Formula; System; Method; Remark; Thermodynamically stable charge state with E_F at the valence band maximum of amorphous ZrO2 [e]; Defect charge state with the Fermi level at the conduction band edge of amorphous ZrO2 [e]
interstitial O atom in the vicinity of the a-ZrO2/a-Al2O3 interface; 5.1 Å deep in the amorphous Al2O3 measured from interface #2, number of bonds: 2 to O for charge +2 e, 3 to Al for charge -2 e; HISS; "one site in one model; shallow levels aren't counted; the defect moves or rebonds away from this site; its depth differs with its charge"; 2; -2
O-vacancy defect near the interface of an amorphous ZrO2 film on amorphous SiO2; within non-crystalline ZrO2, 0.3 Å from interface no. 1; TASK; "one site in one model; shallow levels aren't counted; a lower structure may be missing"; 2; -2